Calculated properties

| Formula | Symmetry | System | Functional | Remark | Result |
|---|---|---|---|---|---|
| trigonal Ta2N (ditantalum nitride) | P-31m | Bi diffusing by the vacancy mechanism, on the Ta sublattice, in a pair with one Ta vacancy | r²SCAN | - | Bader atomic charge of bismuth in the transition-state configuration 0.09 e; Bi magnetic moment at the saddle point 0 μB; defect relaxation volume in the saddle-point configuration 8.0 Å^3; shortest Bi–N separation in the transition-state geometry 2.34 Å; shortest Bi–Ta separation in the transition-state geometry 2.86 Å |
| polar orthorhombic (Pca21) HfO2 with Ca on 6.25% of the cation sites and compensating vacancies on 3.12% of the O sites | - | (111) film at +2% biaxial strain, one quasi-random Hf30Ca2O62 cell, uniform polarization reversal with oxygen crossing the cation planes, through Pbcm | r2SCAN+rVV10 | not checked against measurements | polarization switching barrier 160.4 meV per formula unit; ΔE between final and initial polarization states, E_final − E_initial, with dopants kept on their original sites -1.1 meV per formula unit; spontaneous polarization Ps (half the switched charge along c) 67.9 μC/cm²; spontaneous polarization along the film normal 38.5 μC/cm² |
| TaN | P-62m | dissolved Co, rich limits set by the pure elements or spontaneous vacancies, ignoring other compounds | PBEsol on r2SCAN geometries | the same calculation in r2SCAN missed its lab check; may not be converged with the cell's size; this route is in doubt | activation energy for Ta-vacancy-mediated diffusion at equilibrium under Ta-rich conditions, referenced to the most stable site 6.65 eV; equilibrium activation energy for diffusion by the Ta vacancy mechanism, relative to its most stable site (N-rich limit) 3.96 eV |
| wurtzite zinc oxide | - | Ag(Zn)–In(Zn) pair, charge +1, spin 1/2, about C1 symmetry, nucleus: Zn with 4 O at 1.95 to 1.99 Å, 3.05 Å from the atom with the most spin | PBEsol on HSE06 geometries | - | integrated spin magnetization in the atom's Voronoi volume 0.010 electrons |
| interstitial H in amorphous In-Ga-Zn-O with an In:Ga:Zn atomic ratio of 4:1:1 | - | 174-atom model no. 2 | HSE06 + transition-state theory with r2SCAN prefactors | a learned potential made the glass; the activation energy is too high, to judge by measurements | log10 D (cm²/s) at 100 °C, q = +1 -17.6; log10 D (cm²/s) at 200 °C, q = +1 -14.3; log10 D (cm²/s) at 300 °C, q = +1 -12.1 |
| H2O2-induced oxidation in water of the Ga–P linkage in a GaCl2(H2O)–PH2 cluster representing GaP | - | with 3 extra water molecules treated explicitly, 1 mol L⁻¹ etchant, oxidation via a multistep mechanism | LC-ωPBE-D3(BJ)/SMD//B3LYP-D4 | this method missed its lab check; the change with temperature is unreliable; B3LYP-D4 and ωB97M-V disagree, so the saddle may be misplaced; the metal has fewer neighbors than in many solids, so may react far more easily than its film; the metal may hold too few waters; ωB97M-V's barriers on metals are below measured ones | log10 of the per-bond transition state theory rate in s⁻¹ at 80 °C in 1 M etchant -5.8 |
| Al(CH3)3 on Al-terminated Al3Ta(110) with 5.7 I atoms per nm² preadsorbed | - | slab cell with a surface area of 1.4 nm² | rev-vdW-DF2 | this method missed its lab check on clean surfaces; the layer rearranges into a higher form than its reference, and a lower one may exist; it may split as it lands | adsorption energy ΔE_ads (exothermic negative) -0.68 eV |
| alpha-Al2O3 | R-3c | F on O's site next to Zn on Al's site, charge -1, spin 1/2, about C1 symmetry, nucleus: Al with 5 O at 1.83 to 2.00 Å, 3.27 Å from the atom with the most spin | PBEsol on HSE06 geometries | this charge is never the stable one; the sign means little, as η is near 1 | quadrupole coupling constant CQ(²⁷Al) -2.33 MHz |
| a-Ga-Zn-O (cation ratio Ga:Zn = 1:1) | - | O atom (bonded to 2 Ga and 1 Zn; 2.91 Å from the defect) at interstitial H (charge -1; as H on metal; nearest metals Zn at 1.7 Å, Zn at 1.7 Å, Zn at 3.2 Å, Ga at 3.3 Å and Ga at 3.3 Å) | HSE06 on r2SCAN geometries | such values missed their lab check; a learned potential made the glass; usually not the lowest form at this charge | ¹⁷O C_Q 6.33 MHz |
| SiH3Cl(ads) → SiH3(ads) + Cl(ads) on Si-terminated TaSi2(10-12), N(CH3)2-precovered at 3.9 nm⁻² | - | slab cell with a surface area of 1.53 nm² | harmonic transition-state theory on r2SCAN+rVV10//rev-vdW-DF2 | the same calculation in rev-vdW-DF2 missed its lab check on clean surfaces' barriers; a pose with a barely broken bond is lower; an adsorbed state may be short-lived; the layer rearranges into a higher form than its reference, and a lower one may exist | log10(k1/s⁻¹), forward step, T = 200 °C 0.6; log10(k1/s⁻¹), forward step, T = 300 °C 2.4; log10(k1/s⁻¹), forward step, T = 400 °C 3.6 |
| amorphous In-Ga oxide (In:Ga = 1:2) | - | O atom (neighbours Ga at 1.91 Å (which has 4 O), Ga at 1.92 Å (5 O), In at 2.18 Å (6 O); 3.41 Å from the defect) at an O vacancy (charge +2; the missing O was bonded to 4 In; nearest metals In at 2.0 Å, In at 2.2 Å, In at 2.5 Å, Ga at 3.2 Å and In at 3.5 Å), 1 eV broadening, energy scale calibrated to ZnO's measured peak | r2SCAN with half a core hole | such values missed their lab check; a learned potential made the glass; includes a lasting rearrangement of the glass | O K-edge onset energy (σ = 0.25 Mb) 532.36 eV; center of gravity of the O K-edge absorption from 528 to 548 eV 538.48 eV; photon energy of the 1st of 2 absorption maxima at the oxygen K edge 536.8 eV; O K-edge NEXAFS peak energy (2nd peak out of 2) 543.5 eV |
| hydroxylated hexagonal La2O3(0001), with 10.0 OH per nm² | - | surface O atom (bonded to H and 2 La, and to In of the adsorbate; donating an H bond to O; 0.2 Å above the adsorbate-free surface's top heavy atom) beside the adsorbed product of the step O-H* + InMe3 → O-InMe2* + CH4, coverage 0.83 per nm² | r2SCAN+rVV10 | one of several forms of this termination; the surface is metastable, as it has a lower form; the product may have lower forms | length of the O–H bond 0.98 Å; d_min(O–La) 2.56 Å; length of the longest oxygen–lanthanum bond 2.75 Å; O–In(ads) bond length 2.16 Å; H···O distance of the donated hydrogen bond 1.77 Å |
| ScAl | Pm-3m | Ir migration by the vacancy mechanism, on Al's site, paired with a vacancy of Al, rich limits set by the pure elements or spontaneous vacancies, ignoring other compounds | RPBE on r2SCAN geometries | the same calculation in r2SCAN missed its lab check; the whole cell distorts, so it may depend on the cell's size; an upper bound; diffusion in real samples may be far faster | diffusion activation energy at the equilibrium vacancy concentration under Sc-rich conditions 2.62 eV; diffusion activation energy at the equilibrium vacancy concentration under Al-rich conditions 3.49 eV |
| initially bare tetragonal SrTiO3(001), SrO-ended, after adsorbing 7.4 HF per nm² | - | 1.21 nm² cell | r2SCAN+rVV10 | a rebuilt layer, which a real surface needn't reach; from a provisional projection | mean ICOHP of the intact back bonds to Sr, Ti before the modification (surface O bonded to 1 H of the added atoms) -2.00 eV; mean ICOHP of the intact back bonds to Sr, Ti after the modification (surface O bonded to 1 H of the added atoms) -1.40 eV |
| clean Cu(100) | - | band of the C-H stretch of CH3 bonded to N (2 modes per cell) at the reacting site after the step SiMe3(NMe2) → SiMe3* + NMe2*, 1.0 nm² per periodic cell | GGA-PBEsol | such values missed their lab check in r2SCAN+rVV10; the product may have lower forms | ω_harm (intensity-weighted mean) 2895 1/cm |
| isolated Au adatom at the A step of stepped Zn(0001) (square microfacet) | - | - | transition-state theory on RPBE with r2SCAN+rVV10's prefactor | the same calculation in r2SCAN+rVV10 missed its lab check on barriers | edge-diffusion jump rate per path along the base of the step at 25 °C 1.5e+07 s⁻¹; edge-diffusion jump rate per path along the base of the step at 100 °C 1.6e+08 s⁻¹; edge-diffusion jump rate per path along the base of the step at 250 °C 2.5e+09 s⁻¹; edge-diffusion jump rate per path along the base of the step at 400 °C 1.1e+10 s⁻¹ |
| bilayer of GaSe-type GaInS2 (S-Ga-In-S from the bottom) on SnS2 in AbC BaaB stacking | - | stacking sequence read from the bottom up, capital letters denote anions, lattice-matched by strain | rev-vdW-DF2 with spin-orbit coupling | not checked against measurements | VBM energy at 0.28 of the way from Γ to K, with the vacuum level above the slab set to zero -6.679 eV; layer 1 contribution to the VBM (layers counted from the bottom) 11 %; layer 2 contribution to the VBM (layers counted from the bottom) 89 %; M-point conduction-band minimum (CBM) measured from the upper-surface vacuum level -5.872 eV; fraction of the CBM probability density in layer 1 from the bottom 99 %; fraction of the CBM probability density in layer 2 from the bottom 1 % |
| reaction Ru(cymene)(chd)* + O* → Ru(cyclo[C(C(CH3)2)CHCHC(CH3)CHCH])(chd)* + OH* on Ru(0001) precovered with 5.0 O per nm² | - | 1.59 nm² cell, chd: 1,3-cyclohexadiene, cymene: p-cymene | harmonic transition-state theory on RPBE//rev-vdW-DF2 | may be too fast, as any rise to the separated fragments isn't counted | log10 of the forward rate constant in site⁻¹ s⁻¹ at 200 °C and unit coverages -12.0; log10 of the forward rate constant in site⁻¹ s⁻¹ at 300 °C and unit coverages -7.5; log10 of the forward rate constant in site⁻¹ s⁻¹ at 400 °C and unit coverages -4.4 |
| Ge(111), with one H on each top Ge atom | - | gain peak (mostly the umbrella of CH3 bonded to Si) in the infrared difference spectrum (after less before, reacting groups only, field normal to the surface, 20 cm-1 line width) of the step Ge-H* + SiMe3(NMe2) → Ge-SiMe3* + HNMe2, 1.2 nm² cell | r2SCAN+rVV10 | the product may have lower forms | harmonic vibrational wavenumber ν̃ 1269 1/cm |
| Hf at an Ti site in a-Ti42Si8N50 | - | arithmetic mean over sites | r²SCAN | not checked against measurements; a learned potential made the glass | E_sub with μ_Hf and μ_Ti set to the bulk elements 0.11 eV |
| β-silicon nitride | - | Pd(Si) defect, charge +1, spin 1/2, about Cs symmetry, nucleus: N with 2 Si at 1.72 to 1.74 Å and 1 Pd at 1.96 Å, 1.96 Å from the atom with the most spin, mean of 2 alike | DD-PBE0 on HSE06 geometries | - | isotropic part of the nitrogen-14 hyperfine tensor 6.32 MHz; ¹⁴N anisotropic hyperfine constant b (A∥ = a + 2b) 11.2 MHz; ¹⁴N nuclear quadrupole coupling constant 3.90 MHz; integrated spin magnetization in the atom's Voronoi volume 0.173 electrons |
| gas-phase ligand-exchange reaction WOF4 + Ga(CH3)3 → WO(CH3)F3 + Ga(CH3)2F | - | - | r2SCAN-D4//ωB97X-D3(BJ) | not checked against measurements; a lower saddle may exist | Δ‡H at 298 K (singlet PES, referenced to separated reactants) 13.2 kJ/mol |
| cyclo-CH2CH2CH2CH2CH2CH2_ads at the Si/Ti-terminated Ti5Si3(0001) surface | - | - | detailed balance with unit sticking on rev-vdW-DF2 | this method missed its lab check on binding energies; the program warned about an electronic state | common logarithm of the desorption rate coefficient k_des in s⁻¹ at 200 °C 8.3; common logarithm of the desorption rate coefficient k_des in s⁻¹ at 300 °C 9.5; common logarithm of the desorption rate coefficient k_des in s⁻¹ at 400 °C 10.3 |
| cubic GaSb (gallium antimonide) | F-43m | Cu_i at the Ga-terminated core of the 90° Shockley partial, Burgers vector 1/6⟨112⟩, line along ⟨110⟩, glide plane (111), core structure: glide set, with the double-period reconstruction, one defect per 17.3 Å of line | r²SCAN | this method missed its lab check in Si; includes the potential of a charged line, which depends on the cell | defect–dislocation interaction energy at defect charge q = +1, with attraction counted as positive 0.74 eV |
| single Sb adatom on clean InAs(110) | - | - | r2SCAN+rVV10 | not checked against measurements | adsorption energy relative to the free atom (negative = bound) -1.860 eV |
| the reaction SiH3CH3* → CH3* + SiH3* on Si-terminated NiSi2(111) precovered with 15.6 Ni per nm² | - | 1.15 nm² cell | rev-vdW-DF2 | - | C-Si bond length in the transition state (breaking bond) 2.32 Å; rigid-slab imaginary frequency at the first-order saddle point, given as a positive number 184 1/cm; total net Bader charge of the adsorbed species in the TS geometry 0.02 e; ZPVE correction to the forward barrier height -0.03 eV |
| the reaction Cu(iPr-amd)* → Cu* + iPr-amd* on Al-terminated θ-CuAl2(001) precovered with 1.1 iPr-amd per nm² | - | 1.83 nm² cell, iPr-amd: N,N'-diisopropylacetamidinate | RPBE//rev-vdW-DF2 | the barrier may be too high, as the path starts above the reactants' lowest state; the saddle has no imaginary mode on a rigid slab; the surface itself rearranges; the layer rearranges into a higher form than its reference, and a lower one may exist | Ea from the adsorbed reactant 1.06 eV; ETS − E(gas-phase reactant) -1.12 eV; ΔΔE_TS (covered − clean, each vs. gas phase) 0.98 eV |
| the reaction Hf(NH)Cl2* + H* → Hf(NH)Cl* + HCl* on Hf/N-terminated HfN(100) | - | - | optB88-vdW//rev-vdW-DF2 | the same calculation in rev-vdW-DF2 missed its lab check; the path's real top is probably higher; a lower minimum lies just before the saddle; only an estimate, as no saddle converged; a reactant or product has no intact minimum | activation energy Ea (reference: reactants adsorbed separately) 2.96 eV |
| amorphous Ga-Zn oxide (Ga:Zn = 1:2) | - | O atom (of a hydroxyl; neighbours Ga at 1.83 Å (which has 4 O), Zn at 1.98 Å (4 O); H at 1.002 Å; 1.0 Å from the defect) at an O vacancy holding two H (charge +2; as one H on metal and a hydroxyl; the missing O was bonded to 2 Ga and 1 Zn; nearest metals Ga at 1.9 Å, Ga at 1.9 Å, Ga at 2.9 Å, Zn at 3.0 Å and Zn at 3.3 Å) | r²SCAN | such values missed their lab check; a learned potential made the glass | ¹⁷O C_Q 5.60 MHz; EFG asymmetry parameter η 0.58 |
| added K atom in a-MoN | - | inserted into the largest voids, then relaxed, average over sites | RPBE on r2SCAN geometries | the same calculation in r2SCAN missed its lab check; a learned potential made the glass; other atoms move most in some hops; the glass settled further at some sites; an estimate, as the glass settled further at some sites; single hops understate the barrier to diffusion | solution energy at the saddle point of the lowest-barrier hop, relative to bulk K 4.10 eV |
| homogeneous gas-phase protolytic reaction between Sc(NH2)2Br and NH3 producing Sc(NH2)3 and HBr | - | - | CCSD(T)//ωB97X-D3(BJ) | the same calculation in ωB97M-V missed its lab check on transition metals' reaction enthalpies | molar reaction enthalpy ΔrH at T = 298 K 124.6 kJ/mol |
| interstitial H in amorphous In-Ga-Mg-O with an In:Ga:Mg atomic ratio of 1:1:1 | - | N = 154 atoms, sample 1, EF − E_CBM = 0, with respect to ½H2 | HISS | a learned potential made the glass; not checked against measurements; corrected for the glass's own relaxation | formation energy at the most stable site in charge state +1 -0.77 eV |